## BaIrRhP2 (space group I-4m2)
LDA (VWN) results
density of states within about 0.2 eV of the Fermi level: 0.560 states/eV per atom

## BiTeBr (space group P63mc)
r2SCAN+D3(BJ) results
density: 6.543 g/cm³
mean distance to the nearest neighbour: 3.049 Å
lattice constant a: 4.287 Å
lattice constant c: 13.28 Å
mean distance from the Te site to its 3 nearest neighbours: 3.023 Å
measured: BiTeBr (P3m1): density 6.65 g/cm³

## TiPtZn (space group P4mm)
PET-OMat-S (machine-learned potential) results
shear modulus (Hill average): 65.01 GPa
Young's modulus (Hill average): 168.2 GPa
elastic constant C11: 218.6 GPa
elastic constant C12: 94.23 GPa
elastic constant C13: 102.6 GPa
elastic constant C33: 187.0 GPa

## ordered Mg0.25Zn0.75O (space group R-3m)
GGA-PBEsol results
volume: 9.7 Å³/atom

## Sr2CuO3 (space group Immm)
GGA-PBEsol results
formation energy: -2.16 eV/atom

## YMn2Ga2C (space group P4/mmm), -3% uniaxial strain along [100]
GGA-PBEsol results
lowest optical phonon at the zone centre (negative if imaginary): 136.6 cm⁻¹

## Na3HgF6 (space group R3)
r2SCAN+D3(BJ)-ATM results
volume: 14.1 Å³/atom

## ordered AlP0.5Sb0.5 (space group R3m), using the Ga2PSb cell parameters
HSE06 results
calculated band gap: 1.13 eV